Within LC-ωPBE-D3(BJ)/SMD//B3LYP-D4, Si-O bond breaking by H2O, with assistance from H3PO4, in the water-solvated Si(OH)3-OSiH3 cluster model of SiO2 (3 further explicit waters, etchant at 1 mol/L, associative path) (remark: this method missed its lab check) is found to have a Gibbs energy of the third reaction intermediate (adduct) minus the summed Gibbs energies of the individual reactants at 25 °C of 67.2 kJ/mol.

Si-N bond breaking by H2O, with assistance from H3PO4, in the water-solvated SiF3-NHSi(CH3)3 cluster model of SiCN (3 further explicit waters, etchant at 1 mol/L, associative path) was studied in LC-ωPBE-D3(BJ)/SMD//B3LYP-D4 (remark: this method missed its lab check), where its Gibbs energy of the third reaction intermediate (adduct) minus the summed Gibbs energies of the individual reactants at 25 °C equals -48.6 kJ/mol, its fourth-TS Gibbs energy measured from the separated reactants, Si-O breaks and 2 H transfers, 25 °C equals 12.6 kJ/mol, its free energy ΔG of the fourth reaction intermediate referenced to infinitely separated reactants (adduct, 25 °C) equals -10.2 kJ/mol, its G(TS5, Si–N cleavage) − G(separated reactants) at 25 °C equals 16.8 kJ/mol and its ΔG(separated reactants → product complex) at 25 °C equals -55.9 kJ/mol.

the aqueous reaction of HF2⁻ and NH4⁺ with SiF3-NHSiH3 (a model cluster for Si3N4) that breaks the Si–N bond (3 further explicit waters, etchant at 1 mol/L, its parts already together, associative path) was studied in LC-ωPBE-D3(BJ)/SMD//B3LYP-D4 (remark: this method missed its lab check), where its Gibbs energy of the third reaction intermediate (adduct) minus the summed Gibbs energies of the individual reactants at 25 °C equals -54.7 kJ/mol and its fourth transition-state free energy with respect to infinitely separated reactants (2 hydrogen transfers, 25 °C) equals -42.8 kJ/mol.

Within r2SCAN-D4/SMD//B3LYP-D4, the aqueous cleavage of the Si-N bond of Si(NH2)F2-NHSiH3 (a cluster model of silicon nitride) by water (helped by NH3) (3 further explicit waters, etchant at 1 mol/L, associative path) (remark: this method missed its lab check) is found to have a Gibbs energy of the third reaction intermediate (adduct) minus the summed Gibbs energies of the individual reactants at 25 °C of -11.3 kJ/mol, a free energy ΔG of the fourth reaction intermediate referenced to infinitely separated reactants (adduct, 25 °C) of -17.1 kJ/mol, a Gibbs free energy at 25 °C of adduct intermediate Int5 referenced to the infinitely separated reactants of -36.8 kJ/mol, a free-energy change at 25 °C on going from the separated reactants to the sixth transition state (cleavage of the Si-N bond) of -21.6 kJ/mol and a ΔG(separated reactants → product complex) at 25 °C of -53.2 kJ/mol.

aqueous HF2⁻ etching of the Si–Si bond in SiH2(NH2)-SiH3, a cluster model of Si-rich nitride (3 further explicit waters, etchant at 1 mol/L, associative path) was studied in LC-ωPBE-D3(BJ)/SMD//B3LYP-D4 (remark: this method missed its lab check), where its G(Int3) − G(separated reactants) at 25 °C (Int3: bond cleaved, new group on the centre) equals 18.6 kJ/mol, its ΔG(isolated reactants → H-transfer TS4) at 25 °C equals 30.3 kJ/mol and its ΔG(separated reactants → product complex) at 25 °C equals -115.6 kJ/mol.

the breaking of the silicon-silicon bond in SiF3-SiH2OH (a molecular model of silicon) by the HF2⁻ ion in water (3 further explicit waters, etchant at 1 mol/L, associative path) was studied in PBE0-D3(BJ)/SMD//B3LYP-D4 (remark: this method missed its lab check), where its G(Int3) − G(separated reactants) at 25 °C (Int3: bond cleaved, new group on the centre) equals 30.0 kJ/mol, its G(TS4) − G(separated reactants) for Si–O bond formation at 25 °C equals 42.8 kJ/mol, its Int4 free energy relative to the separate reactants at 25 °C (bond broken, new group on the centre) equals 22.5 kJ/mol, its free energy of TS5 (3 H transfers) relative to isolated reactants at 25 °C equals 29.4 kJ/mol and its ΔG(separated reactants → product complex) at 25 °C equals -146.3 kJ/mol.

Within LC-ωPBE-D3(BJ)/SMD//B3LYP-D4, the aqueous cleavage of the Zr-O bond of Zr(OH)3-OZr(OH)3 (a cluster model of ZrO2) by H3PO4 (2 further explicit waters, etchant at 1 mol/L, a path on which the metal first binds the new group) (remark: this method missed its lab check; includes the metal's uptake of water; the metal may hold too few waters; forms with a further bridge, which can be much lower, were left out) is found to have a Gibbs free energy of the third intermediate (bond intact, new non-water ligand on the metal) relative to the separated reactants at 25 °C of -141.5 kJ/mol, a ΔG_TS4 relative to the sum of the isolated reactants (Zr-O scission, T = 25 °C) of -93.1 kJ/mol and a ΔG(separated reactants → product complex) at 25 °C of -95.3 kJ/mol.

Within LC-ωPBE-D3(BJ)/SMD//B3LYP-D4, Si–N bond rupture upon H3PO4 attack on the silicon nitride model compound Si(NH2)2(OH)-NHSiH3 in aqueous media (3 further explicit waters, etchant at 1 mol/L, associative path) (remark: this method missed its lab check) is found to have a Gibbs energy of the third reaction intermediate (adduct) minus the summed Gibbs energies of the individual reactants at 25 °C of -47.4 kJ/mol, a fourth transition-state free energy with respect to infinitely separated reactants (3 hydrogen transfers, 25 °C) of -16.0 kJ/mol, a free energy ΔG of the fourth reaction intermediate referenced to infinitely separated reactants (adduct, 25 °C) of -63.9 kJ/mol and a G(TS5, Si–N cleavage) − G(separated reactants) at 25 °C of -27.2 kJ/mol.

Within PBE0-D3(BJ)/SMD//B3LYP-D4, Si–N bond rupture upon HF attack on the silicon nitride model compound SiF3-N(SiH3)2 in aqueous media (1 further explicit water, etchant at 1 mol/L, associative path) (remark: this method missed its lab check) is found to have a Gibbs energy of the third reaction intermediate (adduct) minus the summed Gibbs energies of the individual reactants at 25 °C of -3.4 kJ/mol and a ΔG(separated reactants → product complex) at 25 °C of -26.1 kJ/mol.

Si-N bond breaking by H2F3⁻(aq) in SiCN modeled as a Si(CH3)(NH2)2-NHSiH3 cluster (3 further explicit waters, etchant at 1 mol/L, associative path) was studied in r2SCAN-D4/SMD//B3LYP-D4 (remark: this method missed its lab check), where its Gibbs energy of the third reaction intermediate (adduct) minus the summed Gibbs energies of the individual reactants at 25 °C equals -57.8 kJ/mol, its free energy ΔG of the fourth reaction intermediate referenced to infinitely separated reactants (adduct, 25 °C) equals -35.8 kJ/mol, its Gibbs free energy of TS5 (H transfer) relative to the separated reactants at 25 °C equals -37.1 kJ/mol, its Gibbs free energy at 25 °C of adduct intermediate Int5 referenced to the infinitely separated reactants equals -34.2 kJ/mol, its free-energy change at 25 °C on going from the separated reactants to the sixth transition state (cleavage of the Si-N bond) equals -27.4 kJ/mol and its ΔG(separated reactants → product complex) at 25 °C equals -79.0 kJ/mol.

Within PBE0-D3(BJ)/SMD//B3LYP-D4, the aqueous cleavage of the Si-N bond of Si(NHSiH3)(NH2)2-NHSiH3 (a cluster model of silicon nitride) by HF with H3PO4 (3 further explicit waters, etchant at 1 mol/L, its parts already together, associative path) (remark: this method missed its lab check) is found to have a Gibbs energy of the third reaction intermediate (adduct) minus the summed Gibbs energies of the individual reactants at 25 °C of -84.3 kJ/mol, a ΔG_TS4 relative to the sum of the isolated reactants (Si-N scission, T = 25 °C) of -61.4 kJ/mol and a ΔG(separated reactants → product complex) at 25 °C of -107.2 kJ/mol.

the aqueous cleavage of the Ge-O bond of Ge(OH)F2-OSiH3 (a cluster model of SiGe's oxide) by OH⁻ (3 further explicit waters, etchant at 1 mol/L, associative path) was studied in ωB97M-V/C-PCM//B3LYP-D4 (remark: this method missed its lab check), where its Gibbs energy of the third reaction intermediate (adduct) minus the summed Gibbs energies of the individual reactants at 25 °C equals -84.3 kJ/mol, its fourth transition-state free energy with respect to infinitely separated reactants (2 hydrogen transfers, 25 °C) equals -47.7 kJ/mol, its free energy ΔG of the fourth reaction intermediate referenced to infinitely separated reactants (adduct, 25 °C) equals -69.6 kJ/mol, its G(TS5, Ge–O cleavage) − G(separated reactants) at 25 °C equals -68.3 kJ/mol and its ΔG(separated reactants → product complex) at 25 °C equals -96.3 kJ/mol.